Calculated properties

Ta₃W (space group Immm, orthorhombic), +1.8% shear strain between [100] and [010]; r2SCAN; density of states within about 0.2 eV of the Fermi level 0.884 states/eV per atom; mean Fermi velocity 5.130 10⁵ m/s; energy relative to the unstrained cell 1.062 meV/atom; shear stress 1.077 GPa
Ti4N3 (space group I4/mmm); PBEsol+SOC; density of states within about 0.2 eV of the Fermi level 0.551 states/eV per atom
TiNbAu8 (space group P4/m); PBEsol; density of states within about 0.2 eV of the Fermi level 0.844 states/eV per atom; spin polarisation near the Fermi level 19.66 %; largest spin moment on one atom 0.287 μB
MgIr₂Ge₂ (space group Pmmn, orthorhombic); r2SCAN+rVV10+SOC; density of states within about 0.2 eV of the Fermi level 0.300 states/eV per atom
Ba₂FePtO₆ (space group Fm-3m, cubic), +0.8% biaxial strain in the (110) plane; r2SCAN; density of states within about 0.2 eV of the Fermi level 0.339 states/eV per atom; spin polarisation near the Fermi level -92.56 %; largest spin moment on one atom 3.961 μB; energy relative to the unstrained cell 1.349 meV/atom; mean in-plane stress, positive in tension 2.346 GPa
Au3InSn2 (space group P6/mmm); HSE06; density of states within about 0.2 eV of the Fermi level 0.341 states/eV per atom
Y₄PdAu₂Zn (space group R-3m, rhombohedral); BEEF-vdW; density of states within about 0.2 eV of the Fermi level 0.642 states/eV per atom
MoNbAs3 (space group C2/m); PBEsol; density of states within about 0.2 eV of the Fermi level 0.483 states/eV per atom; shear modulus (Hill average) 64.47 GPa; Young's modulus (Hill average) 162.4 GPa; Poisson's ratio (Hill average) 0.259; longitudinal speed of sound in a polycrystal 5.065 km/s; transverse speed of sound in a polycrystal 2.887 km/s
V₃Nb₅ (space group P4/mmm, tetragonal); PBEsol; density of states within about 0.2 eV of the Fermi level 1.630 states/eV per atom
LaIr2Ga2 (space group P4/nmm); HSE06; density of states within about 0.2 eV of the Fermi level 0.339 states/eV per atom
BaAg₂AlTe₄ (space group I-42m, tetragonal), on the lattice of BaAg2AlSe4; PBEsol; density of states within about 0.2 eV of the Fermi level 0.298 states/eV per atom
CuBeSe₂ (space group I-42d, tetragonal); LDA; density of states within about 0.2 eV of the Fermi level 0.673 states/eV per atom